Calculations on a 3-atom Sn cluster on Si(111), with one CH3 on each top Si atom (lowest heaped or upright form) with r²SCAN+rVV10 yield a r_min(Sn-Sn) within the cluster of 2.83 angstrom, a shortest adsorbate–H(surface) distance of 3.24 angstrom, a Bader net charge on the supported cluster (positive = electron-deficient) of 0.04 e, a Σm_Hirshfeld over the cluster atoms (spin only) of 1.9 Bohr magnetons and a cluster–support adhesion energy, E_adh (gas-phase cluster fixed in the adsorbed geometry as reference, positive for binding) of 0.33 eV.

With r²SCAN+rVV10, we obtain for a 3-atom Sn cluster on Ag(111) (lowest flat-lying form) a r_min(Sn-Sn) within the cluster of 3.03 angstrom, a shortest adsorbate–Ag(surface) distance of 2.81 angstrom, a Bader net charge on the supported cluster (positive = electron-deficient) of 0.47 e, a Σm_Hirshfeld over the cluster atoms (spin only) of 0.0 Bohr magnetons and a cluster–support adhesion energy, E_adh (gas-phase cluster fixed in the adsorbed geometry as reference, positive for binding) of 5.20 eV.